DFT results

r2SCAN+rVV10 gives a gain peak (mostly the C-C stretch of CH3 bonded to C) in the infrared difference spectrum (after less before, reacting groups only, field normal to the surface, 20 cm-1 line width) of the step O-HfCl3* + tBuOH → O-HfCl2(OtBu)* + HCl (earlier: HfCl4 binds at O-H and loses Cl as HCl) on hydroxylated (101) face of α-cristobalite SiO2 with 4.9 OH nm⁻² present as single silanols (1.6 nm² cell) (remark: such values missed their lab check in r2SCAN+rVV10; the product may have lower forms) a harmonic wavenumber of 1263 cm⁻¹.